Calculated properties

r²SCAN gives an In substitutional on Hf (In_{Hf}) in a sheet of HfSHBr (1 in 9) a substitution energy of 5.18 eV. GGA-PBEsol gives Ti4MoC5 in R-3m, No. 166 an electronic density of states near the Fermi level (within about 0.4 eV) of 0.272 states/eV per atom. SevenNet-l3i5 (machine-learned potential) gives a P substitutional on Te (P_{Te}) (8-fold site) in Y7Co2Te2 in Imm2, No. 44 (1 in 6) a substitution energy of -0.12 eV. GGA-PBEsol gives MgZn3C4N8 in R-3m, No. 166 a harmonic mean of the directional hole effective masses of 0.669 mₑ, a shear modulus (VRH average) of 30.73 GPa, a VRH-averaged elastic modulus E of 84.79 GPa, an elastic stiffness c11 of 153.0 GPa, an elastic stiffness c12 of 64.57 GPa and an elastic stiffness c13 of 79.38 GPa. r²SCAN predicts that a neutral missing Cu atom (v_{Cu}) (next to 5 Co and 7 Cu) in RuCo6Cu5 in Pm, No. 6 (48-atom cell) has an electronic density of states near the Fermi level (within about 0.4 eV) of 0.714 states/eV per atom, an electron spin polarization in an energy window around E_F of -51.10 %, a M_tot per cell of 45.67 μ_B and a largest single-site spin moment (m_max) of 1.982 μ_B. PET-OMAD-S (machine-learned potential) predicts that a Cd substitutional on vanadium (Cd_{V}) in D022 VAl3 (1 in 9) has a substitution energy of 2.16 eV. GGA-PBEsol gives Y4C2Te in R-3m, No. 166 an electronic density of states near the Fermi level (within about 0.2 eV) of 0.623 states/eV per atom, an elastic stiffness c11 of 127.3 GPa, an elastic stiffness c12 of 34.60 GPa, an elastic stiffness c13 of 36.35 GPa, an elastic stiffness c33 of 118.3 GPa and an elastic stiffness c44 of -7.25 GPa. PET-OMat-S (machine-learned potential) predicts that FePd2Cu in I4/mmm, No. 139 has a bulk elastic modulus of 156 GPa. GGA-PBEsol predicts that GeCr2VSe4S2 in P1 has an electronic density of states near the Fermi level (within about 0.4 eV) of 0.451 states/eV per atom, an electron spin polarization in an energy window around E_F of 66.71 %, a largest single-site spin moment (m_max) of 2.647 μ_B and an E_mix (ref. GeCr2VSe6 and GeCr2VS6, both R3) of 13.06 meV per atom. HSE gives Co4InSn4Pb3 in Amm2, No. 38 a calculated energy gap of 0.00 eV. HSE predicts that a (0 1 0) slab of Fe2Pt2Pd5 in C2/m, No. 12 (3.8 Å film) has a net magnetization of 1.05 μB per atom. HSE gives a (0 1 0) slab of CaMn2Bi2 in P2_1/m, No. 11 (8.1 Å film) (remark: not the ground state) a calculated energy gap of 0.00 eV. r²SCAN predicts that a (0 0 1) slab of ScPdSi in Pnma, No. 62 (3.7 Å film) has an avg. NN distance r_NN of 2.483 angstrom, a film thickness t from the outermost nuclear positions of 2.323 angstrom and a smallest interatomic separation of 2.385 angstrom. GGA-PBEsol predicts that a Fe substitutional on Pd (Fe_{Pd}) in KNaPdSe2 in Cmc2_1, No. 36 (1 in 6) has a M_tot per cell of 2 μ_B and a largest single-site spin moment (m_max) of 1.947 μ_B. PBEsol+DMFT predicts that a (11-20) slab of SrCuO6I in P312, No. 149 (5.1 Å film) has a largest persistent d-electron local moment in the paramagnet of 0.000 μ_B and a largest instantaneous d-electron local moment of 0.782 μ_B. r²SCAN gives a neutral missing W atom (v_{W}) in Ti2WCu in P4/mmm, No. 123 (32-atom cell) (remark: doubtful: a label or description may not fit the structure that was computed) an average outward breathing displacement of the defect's nearest neighbours of -0.035 angstrom.